DFT results

second intermediate in the aqueous cleavage of the In-O bond of In(OH)2(H2O)-OIn(OH)2(H2O) (a cluster model of In2O3) by oxalic acid, 3 further explicit waters, etchant at 1 mol/L, a path on which the metal first binds the new group; at this point: with the bond whole and a new group other than water on the metal by B3LYP-D4/C-PCM => In-O bond distance (bond to the leaving group) 2.189 Å
the reaction SiBr4* → SiBr3* + Br* on Si-terminated C49-TiSi2(021) (axes a < c < b) by harmonic transition-state theory on rev-vdW-DF2 (remark: this method missed its lab check on barriers) => log10(kf/s⁻¹) at 200 °C 11.1, log10(kf/s⁻¹) at 300 °C 11.5, log10(kf/s⁻¹) at 400 °C 11.7, log10(k_rev/s⁻¹) at 300 °C, per site at unit coverages -1.0, common logarithm of the reaction probability per molecule striking the surface from the gas at 300 °C -1.6
monoclinic zirconia, tungsten replacing zirconium, lowest-energy structure taken separately for each charge by DD-r2SCAN (remark: not checked against measurements) => relaxation volume in charge state +2 with the Fermi level at the valence band maximum -6.9 Å^3, Ω_rel for q = +2 with EF at the conduction-band minimum -6.3 Å^3, strain derivative of the defect formation energy, dE_f/dε, for biaxial tension in the (001) plane, q = +2, EF at the VBM 170 meV/%, rate of change of formation energy with axial tensile strain, stress applied along [100] only, charge +2, electron chemical potential at the valence band maximum 113 meV/%
monoclinic HfO2 [P21/c], Te on O's site, on the O site with 3 Hf neighbours at a mean 2.08 Å, net spin 0 μB at charge +2 and 1 μB at charge +1 by r²SCAN (remark: it has rearranged away from the named sites; one charge is never the lowest (negative U)) => configuration coordinate displacement ΔQ for the +2/+1 transition 5.71 amu^½ Å, ΔR_max between charge states +2 and +1 0.37 Å